First-principles data

| crystal | symmetry | case | theory | remark | isotropic ¹¹⁵In hyperfine coupling a [MHz] | axial ¹¹⁵In hyperfine coupling b (A∥ = a + 2b) [MHz] |
|---|---|---|---|---|---|---|
| c-In2O3 | - | indium vacancy defect, charge -2, spin 1/2, on the In site with 6 O at a mean 2.19 Å, about C1 symmetry, nucleus: In with 6 O at 2.11 to 2.24 Å, 2.23 Å from the atom with the most spin | HSE | this charge is never the stable one; the isotropic part lacks core polarization | -142 | 0.58 |
| ZnGaInO4 | P2/m, #10 | iridium substituting for gallium, Ga and Zn ordered in rows, charge +3, spin 1/2, about Cs symmetry, nucleus: In with 6 O at 2.15 to 2.33 Å, 3.73 Å from the atom with the most spin | HSE | the isotropic part lacks core polarization | -8.02 | -0.15 |
| cubic InP | F-43m, #216 | phosphorus vacancy defect, charge 0, spin 1/2, about D2d symmetry, nucleus: In with 4 P at 2.56 to 2.57 Å, 4.33 Å from the atom with the most spin, mean of 8 alike | DD-PBE0 on HSE06 geometries | this charge is never the stable one; a mean over unlike nuclei or directions; the isotropic part lacks core polarization | 65.3 | 4.02 |